Computed values

Task: estimate the PBEsol result for HfSiZrTiO$_{8}$ (Pmm2, no. 25) (remark: doubtful: it includes the strain energy of another functional's geometry).
Answer: energy of mixing from Hf2ZrTiO8 and Si2ZrTiO8 in the Pmm2 structure 47.55 meV/atom